Simulation summary

According to scalar-relativistic PBE0, the isolated neutral Rb–Rh diatomic system (lowest state found, E(AB) − E(A) − E(B)) (remark: not checked against measurements) has an interaction energy at a separation of 2.2 Å of -0.414 eV.

At the RPBE//r²SCAN+rVV10 level, the reaction Hf* + 4 F* + 4 Al(CH3)3(g) → Hf vacancy + Hf(CH3)4(g) + 4 AlF(CH3)2(g) at a top Hf atom (originally bonded to 5 F and 1 O) on amorphous HfO2 with 6.7 F/nm² (1.19 nm² supercell) (remark: r2SCAN+rVV10 missed its lab check on which materials etch; one patch of a glass that a learned potential made; the surface is metastable, as it has a lower form) shows an overall reaction energy per atom removed of 2.84 eV.

At the rev-vdW-DF2 level, solid Ag(C8H23Si3)(C11H20N2) (C8H23Si3 has SMILES CC[Si-]([Si](C)(C)C)[Si](C)(C)C, C11H20N2 has SMILES CC(C)(C)n1[c-][n+](C(C)(C)C)cc1) (crystalline molecular solid, P-1 symmetry, primitive-cell Z = 2) shows a density of 1.257 g/cm3 and a Γ-point frequency of the lowest optical branch of 14 cm^-1.

At the one-shot HSE06 on r²SCAN+rVV10 orbitals and geometries level, a freestanding (011)-oriented monoclinic ZrO2 (P21/c) thin film with a thickness of 8 cation layers (after adsorption of 3 H2O per 38 Å² on each of the two surfaces) (remark: not checked against measurements) shows a relative energy ΔE taking the bulk m-phase (P21/c) and isolated H2O at 0 K as zero of -40.6 meV per cation.

At the non-spin-polarized r²SCAN+rVV10//rev-vdW-DF2 in VASP level, the reaction cyclo[CH(SiCl3)CHCHCHCH]* → cyclo[CH(SiCl2)CHCHCHCH]* + Cl* on C54-TiSi2(111) (remark: the same calculation in rev-vdW-DF2 missed its lab check; these minima needn't be the lowest) shows a forward activation energy from the local minimum immediately preceding the transition state of 1.009 eV and a barrier of the reverse reaction from the nearest minimum on the product side of the transition state of 1.080 eV.

At the scalar-relativistic LDA level, the isolated neutral Ru–Os diatomic system (lowest state found, E(AB) − E(A) − E(B)) (remark: not checked against measurements) shows an interaction energy at a separation of 0.4 Å of 7561.6 eV, an interaction energy at a separation of 0.45 Å of 5244.2 eV, an interaction energy at a separation of 0.5 Å of 3703.7 eV, an interaction energy at a separation of 0.6 Å of 1991.4 eV, an interaction energy at a separation of 0.7 Å of 1138.3 eV and an interaction energy at a separation of 0.8 Å of 660.6 eV.

According to r2SCAN meta-GGA, cleavage on the (111) plane of TiAl [P4/mmm] (L10 structure, cut between atomic planes 2.31 Å apart, with Ti and Al outermost on both sides) (remark: r2SCAN probably overstates the clean faces' magnetism) has a traction at a rigid opening displacement of 0.15 Å of 11.9 GPa, a traction at a rigid opening displacement of 0.3 Å of 19.1 GPa, a traction at a rigid opening displacement of 0.45 Å of 22.2 GPa, a traction at a rigid opening displacement of 0.6 Å of 23.7 GPa, a traction at a rigid opening displacement of 0.65 Å of 23.7 GPa and a traction at a rigid opening displacement of 0.8 Å of 22.9 GPa.

At the harmonic transition-state theory on r²SCAN+rVV10//rev-vdW-DF2 level, CH3OH* + Cl* → CH3O* + HCl* on Mo(110) (remark: the same calculation in rev-vdW-DF2 missed its lab check on barriers; probably too high; no saddle, and the path may rise further) shows a 200 °C forward rate constant per site at unit coverages, log10(k/s⁻¹) of 0.4, a 300 °C forward rate constant per site at unit coverages, log10(k/s⁻¹) of 2.8, a 400 °C forward rate constant per site at unit coverages, log10(k/s⁻¹) of 4.4 and a log10 of the reverse rate coefficient in s⁻¹ per surface site at 300 °C, for unit coverages of the reacting species of 9.7.